DFT results

## 2×1 dimer-reconstructed diamond(100) surface, one H per dimer atom, etch step H(g) → H (on its neighbour C), with the surface's C-C parted (the first reaction of H• near the C-C back bond of (*C)2(*CH)CH), 1.01 nm² surface cell
r2SCAN+rVV10 results
C-H distance at the transition state (a bond that the reaction forms): 1.36 Å
lower bound on the transition state's imaginary frequency: 1099 cm-1

## otherwise adsorbate-free GaN(10-10) surface, reaction CH3* + H* → CH4(g) (recombinative desorption) at two bonded surface atoms (B-CH3 and N-H), 1.32 nm² surface cell
r2SCAN+rVV10 results
C-H distance at the transition state (a bond that the reaction forms): 1.33 Å
B-C distance at the transition state (a bond that the reaction breaks): 1.92 Å
N-H distance at the transition state (a bond that the reaction breaks): 1.40 Å
lower bound on the transition state's imaginary frequency: 1379 cm-1

## pristine Al(111) surface, reaction OMe* → H2C=O* + H* (ligand's decomposition on a metal; following MeOH → OMe* + H), 1.10 nm² surface cell
r2SCAN+rVV10 results
C-H distance at the transition state (a bond that the reaction breaks): 1.60 Å
lower bound on the transition state's imaginary frequency: 1239 cm-1